First-principles data

Ta6PtSn (space group Pm-3)
functional: r²SCAN
dNN(Ta–Ta): 2.58 angstrom
Ta–Pt nearest-neighbor distance: 2.91 angstrom
Ta–Sn nearest-neighbor distance: 2.93 angstrom

La2CoInBi (space group P4/mmm)
functional: r2SCAN+rVV10
Co–In nearest-neighbor distance: 2.47 angstrom
La–Co nearest-neighbor distance: 2.62 angstrom
La–Bi nearest-neighbor distance: 3.60 angstrom

Tl2O (space group R-3m)
functional: r2SCAN+rVV10
in-plane (ab) hole effective mass: 0.49 m_e
c-axis hole effective mass: 0.28 m_e

BiGaO4 (space group Cmmm)
functional: r²SCAN
ratio of bulk to shear moduli (K/G): 2.19
speed of longitudinal sound waves: 6.00 km/s
transverse wave speed cT: 3.20 km/s
average acoustic velocity: 3.57 km/s
Debye temperature TD: 468 K
minimum lattice thermal conductivity κ_min: 1.3 W m⁻¹ K⁻¹

Mn4ZnAlC2 (space group P-6m2)
functional: r²SCAN
density of electronic states at εF: 0.37 per eV per atom

HfNb (space group P4/nmm)
functional: r²SCAN
average volume per atom: 20.1 Å³/atom

TlPu(SO4)2 (space group C2/m)
functional: r²SCAN
net magnetization: 0.42 μB per atom

Cs2RaP2O6 (space group R-3m)
functional: r2SCAN shifted to the HSE06 gap
direct absorption onset at α = 1 μm⁻¹: 6.31 eV
theoretical absorption onset energy minus bandgap: 0.55 eV
direct absorption onset at α = 10 μm⁻¹: 6.73 eV
linear absorption coefficient (direct transitions, 589 nm): 0.00 per μm
limiting efficiency of a 0.5-micrometre-thick solar cell based on the direct absorption spectrum: 0.0 %